Calculated properties

Within PBE, TiVOs₂ intermetallic (Fm3̄m) is found to have an E_form of -0.44 eV atom⁻¹.
Within optB86b-vdW, Ge2Sb2Se3S2 (P-3m1) is found to have an E_form of -0.25 eV atom⁻¹.
Within r2SCAN, KGa3Ge (I4mm) is found to have an E_form of -0.19 eV atom⁻¹.
PbHgP₂Se₆ (Pc) was studied in r2SCAN, where its E_form equals -0.27 eV atom⁻¹.
Within r2SCAN, K₂Sn₂Ge₂O₇ (P3̄m1) is found to have an E_form of -1.82 eV atom⁻¹.
Cs2AlBrF4 (P4/mmm) was studied in r²SCAN+rVV10, where its E_form equals -3.25 eV atom⁻¹.
Li₂PdPt intermetallic (Pnma) was studied in r²SCAN+rVV10, where its E_form equals -0.48 eV atom⁻¹.
Within r²SCAN+rVV10, PtBe12 (I4/mmm) is found to have an E_form of -0.09 eV atom⁻¹.
Within r²SCAN+D4, HfTi₂Se₃S₃ (R3) is found to have an E_form of -1.49 eV atom⁻¹.
Within HSE06, MgSnN₂ (magnesium tin nitride) (Pmc2₁) is found to have an E_form of -0.36 eV atom⁻¹.
KIr₂B₂ (potassium iridium boride) (I4/mmm) was studied in r2SCAN, where its E_form equals -0.34 eV atom⁻¹.
Li₂ZrCl₆ (lithium zirconium chloride) (P3̄1m) was studied in r²SCAN+rVV10, where its E_form equals -2.15 eV atom⁻¹.
Within r2SCAN, ordered Hf₀.₅Zr₀.₅S (P6₃/mmc) is found to have an E_form of -1.45 eV atom⁻¹.
ErCo3Si2 (Imma) was studied in r2SCAN, where its E_form equals -0.63 eV atom⁻¹.
Within r2SCAN, Li₄BaAl intermetallic (P3̄m1) is found to have an E_form of -0.06 eV atom⁻¹.
Within PBEsol, ThAlGe (thorium aluminum germanide) (P6₃/mmc) is found to have an E_form of -0.56 eV atom⁻¹.
NaBiSe2 (I41/amd) was studied in r²SCAN+rVV10, where its E_form equals -0.82 eV atom⁻¹.
Within r²SCAN+rVV10, Li₂NbOCl₄ (C2/m) is found to have an E_form of -2.08 eV atom⁻¹.
Within rev-vdW-DF2, Na2TiOBr4 (Imm2) is found to have an E_form of -1.68 eV atom⁻¹.
ordered Rb₁.₅K₀.₅PdO₂ (C2) was studied in r2SCAN, where its E_form equals -1.13 eV atom⁻¹.
Within r2SCAN, Zr4CoGe (I422) is found to have an E_form of -0.45 eV atom⁻¹.
Within r2SCAN, RbTl₃Br₃Cl (Pm3̄m) is found to have an E_form of -1.27 eV atom⁻¹.
LiBa₂AgH₆ (lithium barium silver hydride) (P4/mmm) was studied in HSE06, where its E_form equals -0.44 eV atom⁻¹.
LaAgCd intermetallic (P6̄m2) was studied in r2SCAN, where its E_form equals -0.36 eV atom⁻¹.